Calculated properties

Within r2SCAN ΔSCF on r2SCAN+rVV10 geometries, a surface Al atom (bonded to 3 O, and to C of the adsorbate; 0.6 Å above the adsorbate-free surface's top heavy atom) beside reacted ZnMe2 (split into CH3Zn (on O) and CH3 (on Al)) on bare alpha-Al2O3 (0001) (surface coverage 0.73 nm⁻²) (remark: its lab check passed, but had no case like this; other products may be lower) is found to have a ΔBE(Al 2p3/2) vs. the substrate peak of -1.39 eV, an Al 2p3/2 BE shift from the substrate line (initial-state part only) of -1.67 eV and an Al 2p3/2 core-level shift from the substrate line (final-state part only) of 0.28 eV.